Simulation summary

compound; symmetry; functional; result
Hf2VPtN; P4/mmm; r2SCAN; "magnitude of the V quadrupole coupling constant 12.2 MHz; V NQR frequency ν_NQR (highest line) 2.61 MHz; V_zz at the N nucleus -0.68 ×10²¹ V/m²; (V_xx − V_yy)/V_zz at the N site 0.00; magnitude of the N quadrupole coupling constant 0.337 MHz; N NQR frequency ν_NQR (highest line) 0.253 MHz"
Ba2Ni2Ga; R-3m; r2SCAN+rVV10; "magnitude of the Ni quadrupole coupling constant 17.0 MHz; Ni NQR frequency ν_NQR (highest line) 8.48 MHz; V_zz at the Ga nucleus 10.9 ×10²¹ V/m²; (V_xx − V_yy)/V_zz at the Ga site 0.00; magnitude of the Ga quadrupole coupling constant 45.2 MHz; Ga NQR frequency ν_NQR (highest line) 22.6 MHz"
SrScCu10; Pmmm; r2SCAN; "magnitude of the Sc quadrupole coupling constant 20.2 MHz; Sc NQR frequency ν_NQR (highest line) 4.30 MHz"
CaCuMnTe3; P21/m; r2SCAN+rVV10; "magnitude of the Cu quadrupole coupling constant 8.63 MHz; Cu NQR frequency ν_NQR (highest line) 4.51 MHz; V_zz at the Mn nucleus 1.00 ×10²¹ V/m²; (V_xx − V_yy)/V_zz at the Mn site 0.13; magnitude of the Mn quadrupole coupling constant 7.99 MHz; Mn NQR frequency ν_NQR (highest line) 2.39 MHz"
CuInO(PO4); Pnma; r2SCAN; "magnitude of the In quadrupole coupling constant 114 MHz; In NQR frequency ν_NQR (highest line) 18.3 MHz; V_zz at the P nucleus 1.70 ×10²¹ V/m²; (V_xx − V_yy)/V_zz at the P site 0.89"
Cs2MnTe2; Ibam; r2SCAN+rVV10; "magnitude of the Mn quadrupole coupling constant 9.01 MHz; Mn NQR frequency ν_NQR (highest line) 2.51 MHz; V_zz at the Te nucleus -9.61 ×10²¹ V/m²; (V_xx − V_yy)/V_zz at the Te site 0.12"
ScMoO4Cl; C2/m; r2SCAN; "magnitude of the Mo quadrupole coupling constant 0.731 MHz; Mo NQR frequency ν_NQR (highest line) 0.206 MHz; V_zz at the Cl nucleus -5.48 ×10²¹ V/m²; (V_xx − V_yy)/V_zz at the Cl site 0.50; magnitude of the Cl quadrupole coupling constant 10.8 MHz; Cl NQR frequency ν_NQR (highest line) 5.64 MHz"
Sc2ZrAu4Zn2; Amm2; r2SCAN; "magnitude of the Zr quadrupole coupling constant 7.31 MHz; Zr NQR frequency ν_NQR (highest line) 2.19 MHz; V_zz at the Zn nucleus -2.73 ×10²¹ V/m²; (V_xx − V_yy)/V_zz at the Zn site 0.40; magnitude of the Zn quadrupole coupling constant 8.04 MHz; Zn NQR frequency ν_NQR (highest line) 2.34 MHz"
tetragonal EuVO4; I41/amd; r2SCAN; "magnitude of the O quadrupole coupling constant 1.25 MHz; O NQR frequency ν_NQR (highest line) 0.346 MHz"
Cu2In2Te3S; C2; r2SCAN+rVV10; "magnitude of the In quadrupole coupling constant 37.8 MHz; In NQR frequency ν_NQR (highest line) 6.30 MHz; V_zz at the S nucleus -5.56 ×10²¹ V/m²; (V_xx − V_yy)/V_zz at the S site 0.80; magnitude of the S quadrupole coupling constant 9.33 MHz; S NQR frequency ν_NQR (highest line) 5.14 MHz"
Ba2ScMg2Bi4; C2/m; r2SCAN+rVV10; "magnitude of the Sc quadrupole coupling constant 7.27 MHz; Sc NQR frequency ν_NQR (highest line) 1.50 MHz; V_zz at the Mg nucleus 0.85 ×10²¹ V/m²; (V_xx − V_yy)/V_zz at the Mg site 0.01; magnitude of the Mg quadrupole coupling constant 4.07 MHz; Mg NQR frequency ν_NQR (highest line) 1.22 MHz"
CsThSe2F; P21/m; r2SCAN+rVV10; "magnitude of the Th quadrupole coupling constant 1428 MHz; Th NQR frequency ν_NQR (highest line) 379 MHz; V_zz at the F nucleus 1.21 ×10²¹ V/m²; (V_xx − V_yy)/V_zz at the F site 0.20"
Ba2MnPd4As3; P-4m2; r2SCAN; "magnitude of the Mn quadrupole coupling constant 32.6 MHz; Mn NQR frequency ν_NQR (highest line) 9.77 MHz"
LaScSi3; Cmcm; r2SCAN; "magnitude of the Sc quadrupole coupling constant 8.00 MHz; Sc NQR frequency ν_NQR (highest line) 1.67 MHz"
BaCaAs; I4/mmm; r2SCAN+rVV10; "magnitude of the Ca quadrupole coupling constant 0.483 MHz; Ca NQR frequency ν_NQR (highest line) 0.098 MHz; V_zz at the As nucleus -1.47 ×10²¹ V/m²; (V_xx − V_yy)/V_zz at the As site 0.00; magnitude of the As quadrupole coupling constant 11.0 MHz; As NQR frequency ν_NQR (highest line) 5.52 MHz"
Cu4Au4In; I4/m; r2SCAN; "magnitude of the In quadrupole coupling constant 63.4 MHz; In NQR frequency ν_NQR (highest line) 10.6 MHz"
Ti3NbAl3; P63/m; r2SCAN; "magnitude of the Nb quadrupole coupling constant 41.7 MHz; Nb NQR frequency ν_NQR (highest line) 6.95 MHz; V_zz at the Al nucleus 1.15 ×10²¹ V/m²; (V_xx − V_yy)/V_zz at the Al site 0.57; magnitude of the Al quadrupole coupling constant 4.07 MHz; Al NQR frequency ν_NQR (highest line) 1.16 MHz"
SrGa2AlGe; Imm2; r2SCAN; "magnitude of the Al quadrupole coupling constant 4.74 MHz; Al NQR frequency ν_NQR (highest line) 1.40 MHz; V_zz at the Ge nucleus -4.55 ×10²¹ V/m²; (V_xx − V_yy)/V_zz at the Ge site 0.45; magnitude of the Ge quadrupole coupling constant 21.6 MHz; Ge NQR frequency ν_NQR (highest line) 3.54 MHz"
BiCrWO6; P42nm; r2SCAN+U; "magnitude of the Cr quadrupole coupling constant 5.98 MHz; Cr NQR frequency ν_NQR (highest line) 3.10 MHz; V_zz at the W nucleus 9.23 ×10²¹ V/m²; (V_xx − V_yy)/V_zz at the W site 0.46"
Bi2NiUO8; Cmmm; r2SCAN+U; "magnitude of the Ni quadrupole coupling constant 28.8 MHz; Ni NQR frequency ν_NQR (highest line) 14.7 MHz"
RuOCl2; Immm; r2SCAN+rVV10; "magnitude of the O quadrupole coupling constant 1.86 MHz; O NQR frequency ν_NQR (highest line) 0.559 MHz; V_zz at the Cl nucleus -20.0 ×10²¹ V/m²; (V_xx − V_yy)/V_zz at the Cl site 0.36; magnitude of the Cl quadrupole coupling constant 39.5 MHz; Cl NQR frequency ν_NQR (highest line) 20.2 MHz"
NaCoPaO4; Imma; r2SCAN+U; "magnitude of the Co quadrupole coupling constant 79.1 MHz; Co NQR frequency ν_NQR (highest line) 15.3 MHz"
CoNi3Cu; R3m; r2SCAN; "magnitude of the Cu quadrupole coupling constant 1.06 MHz; Cu NQR frequency ν_NQR (highest line) 0.529 MHz"
Mg2ZrS4; Cmcm; r2SCAN; "magnitude of the Zr quadrupole coupling constant 38.6 MHz; Zr NQR frequency ν_NQR (highest line) 10.3 MHz"
CsBiVCl6; P312; r2SCAN+U+rVV10; "magnitude of the Bi quadrupole coupling constant 51.7 MHz; Bi NQR frequency ν_NQR (highest line) 8.62 MHz; V_zz at the V nucleus 0.098 ×10²¹ V/m²; (V_xx − V_yy)/V_zz at the V site 0.00; magnitude of the V quadrupole coupling constant 0.123 MHz; V NQR frequency ν_NQR (highest line) 0.026 MHz"
C20H12ClNO4S; P-1; r2SCAN+rVV10; "magnitude of the S quadrupole coupling constant 32.8 MHz; S NQR frequency ν_NQR (highest line) 18.7 MHz; V_zz at the Cl nucleus 34.2 ×10²¹ V/m²; (V_xx − V_yy)/V_zz at the Cl site 0.08; magnitude of the Cl quadrupole coupling constant 67.5 MHz; Cl NQR frequency ν_NQR (highest line) 33.8 MHz"
CaH2Cl6; C2/c; r2SCAN+rVV10; "magnitude of the H quadrupole coupling constant 0.137 MHz; H NQR frequency ν_NQR (highest line) 0.103 MHz"
BiCo2BP2O10; P21/m; r2SCAN+U; "magnitude of the Co quadrupole coupling constant 80.9 MHz; Co NQR frequency ν_NQR (highest line) 15.8 MHz; V_zz at the B nucleus -0.56 ×10²¹ V/m²; (V_xx − V_yy)/V_zz at the B site 0.86; magnitude of the B quadrupole coupling constant 0.547 MHz; B NQR frequency ν_NQR (highest line) 0.305 MHz"
UICl2; Cmcm; r2SCAN+rVV10; "magnitude of the Cl quadrupole coupling constant 9.73 MHz; Cl NQR frequency ν_NQR (highest line) 4.97 MHz"
Ca2MnPd7P3; I-4m2; r2SCAN; "magnitude of the Mn quadrupole coupling constant 3.37 MHz; Mn NQR frequency ν_NQR (highest line) 1.01 MHz"
BaRu2Si2; Fddd; r2SCAN; "magnitude of the Ru quadrupole coupling constant 78.6 MHz; Ru NQR frequency ν_NQR (highest line) 22.5 MHz; V_zz at the Si nucleus 4.95 ×10²¹ V/m²; (V_xx − V_yy)/V_zz at the Si site 0.80"
Zr2N2S; P-3m1; r2SCAN; "magnitude of the N quadrupole coupling constant 0.313 MHz; N NQR frequency ν_NQR (highest line) 0.235 MHz; V_zz at the S nucleus 2.63 ×10²¹ V/m²; (V_xx − V_yy)/V_zz at the S site 0.00; magnitude of the S quadrupole coupling constant 4.42 MHz; S NQR frequency ν_NQR (highest line) 2.21 MHz"